Simulation summary

The Sb(Se) defect in ordered CdSe0.5Te0.5 (space group No. 26) (1 out of 8) was studied in HSE06 (remark: doubtful), where its computed largest spacing between adjacent energy levels near the Fermi level equals 0.531 eV.
The H(O) defect (3-fold site) in O3PdTe (space group No. 11) (1 out of 18) was studied in HISS, where its computed largest spacing between adjacent energy levels near the Fermi level equals 1.816 eV, its computed gap between the highest occupied and lowest unoccupied levels equals 1.816 eV, its total spin magnetic moment of the cell equals 1 μ_B and its largest local spin magnetic moment μ_spin equals 0.408 μ_B.